Simulation summary

According to hybrid DFT (HSE06), CdHg2Te3 (010) (#9) (film thickness 13.8 Å) has a computed VBM–CBM gap of 1.16 eV.

According to hybrid DFT (HSE06), Sn5Se4 (010) (#14) (film thickness 11.4 Å) has a computed VBM–CBM gap of 0.36 eV.

According to hybrid DFT (HSE06), a (001) film of CaIn2Ir4Ge4 (about 13 Å thick (on the ordered crystal's own axes)) has a computed VBM–CBM gap of 0.00 eV.

According to HSE06+D3(BJ), a two-dimensional structure of ZrSeTe (#186) (5L) has a computed VBM–CBM gap of 0.22 eV.

At the TASK level, Al2SiTe (I-42d) shows a computed VBM–CBM gap of 1.78 eV.

According to DFT (r2SCAN), V3Cr4 (11-20) (#160) (film thickness 10.1 Å) has a computed VBM–CBM gap of 0.00 eV.

At the DFT (PBEsol) level, Ni3Ag3Sn2 (11-20) (#166) (film thickness 6.5 Å) shows a computed VBM–CBM gap of 0.00 eV.

According to HSE12, ZrTi4Ir (010) (#12) (film thickness 4.5 Å) has a computed VBM–CBM gap of 0.00 eV.

At the r2SCAN+rVV10 level, the (100) surface of Y2AuSi2 (P4/mbm) (13.6 Å film) shows a computed VBM–CBM gap of 0.00 eV.

At the hybrid DFT (HSE06) level, LiSO3F (#12) shows a computed VBM–CBM gap of 8.15 eV.

At the hybrid DFT (HSE06) level, Y3ZnGa3Ge2 (10-10) (#189) (film thickness 18.3 Å) shows a computed VBM–CBM gap of 0.00 eV.

At the hybrid DFT (HSE06) level, FrInO2 (110) (#122) (film thickness 15.7 Å) shows a computed VBM–CBM gap of 2.78 eV.

At the hybrid DFT (HSE06) level, VHfTaC3 (100) (#107) (film thickness 4.7 Å) shows a computed VBM–CBM gap of 0.00 eV.

At the mBEEF level, KRhSe2 (#160) shows a computed VBM–CBM gap of 1.35 eV.

According to DFT (PBEsol), SrAs2O6 (P63/mcm) has a computed VBM–CBM gap of 3.61 eV.

According to r2SCAN+SOC, BaNbRhAs2 (100) (#119) (film thickness 8.2 Å) has a computed VBM–CBM gap of 0.00 eV.

At the HISS level, TaWCN (11-20) (#187) (film thickness 4.4 Å) shows a computed VBM–CBM gap of 0.00 eV.

At the PBEsol+DMFT level, double perovskite La2NiPtO6 (010) (film thickness 5.7 Å) shows a computed VBM–CBM gap of 0.00 eV.

According to HSE12s, gamma-CsPbI3 (#62) has a computed VBM–CBM gap of 3.20 eV.

According to DFT (PBEsol), TaB (100) (#63) (film thickness 6.5 Å) has a computed VBM–CBM gap of 0.00 eV. In the lab, bulk TaB (Cmcm) shows a band gap of 0 eV (a metal, no gap).

At the hybrid DFT (HSE06) level, BeZnCuGaS4 (#82) shows a computed VBM–CBM gap of 3.30 eV.

At the HISS level, MgMnF4 (001) (#15) (film thickness 7.3 Å) shows a computed VBM–CBM gap of 6.32 eV.

According to HSEsol, La5Cu4Zn (110) (#123) (film thickness 7.6 Å) has a computed VBM–CBM gap of 0.00 eV.

At the LDA (VWN) level, HoIn3 (#221) shows a computed VBM–CBM gap of 0.00 eV.

According to hybrid DFT (HSE06), Zr2Ni7 (001) (#12) (film thickness 6.0 Å) has a computed VBM–CBM gap of 0.00 eV.

At the hybrid DFT (HSE06) level, the (001) surface of celestite (SrSO4) (film thickness 3.4 Å) shows a computed VBM–CBM gap of 6.02 eV.

According to hybrid DFT (HSE06), Nb2VMo (#216) has a computed VBM–CBM gap of 0.00 eV.

According to DFT-LDA, Co6HfZr2Si6 (#69) has a computed VBM–CBM gap of 0.00 eV.

At the GLLB-SC level, Be3Zn3SiGe5As12 (#5) shows a computed VBM–CBM gap of 1.12 eV.

At the TM level, the (11-20) surface of Rb4SeTe (R-3m) (8.7 Å film) shows a computed VBM–CBM gap of 1.54 eV.

At the r2SCAN+D3(BJ)-ATM level, Rh3Pt (#139) shows a computed VBM–CBM gap of 0.00 eV.

At the DFT (PBEsol) level, Cs2CaCl2I2 (I4/mmm) shows a computed VBM–CBM gap of 4.36 eV.